Simulation summary

a barium zinc oxide(100) slab [No. 33] (9.5 Å thick layer) was studied in HISS, where its calculated minimum vertical band gap equals 3.317 eV.